DFT results

* self-trapped holes (a peroxide at charge +2) in amorphous InGaZnO4 (cooled at 270 K/ps), on atoms within a few Å of an O site at the top of the valence band, originally bonded to Ga at 1.82 Å, Zn at 1.86 Å, In at 2.24 Å: HSE06 (relaxed in HSE06) (remark: a learned potential made the glass; not checked against measurements, and a related check on crystals missed; one site in one model) transition level ε(2+/0) measured down from the CBM 1.91 eV, transition level ε(2+/+) measured down from the CBM 1.52 eV, donor ionization energy (+/0) 2.30 eV, transition level ε(2+/0) measured from the VBM 0.75 eV, transition level ε(2+/+) measured from the VBM 1.14 eV, transition level ε(+/0) measured from the VBM 0.36 eV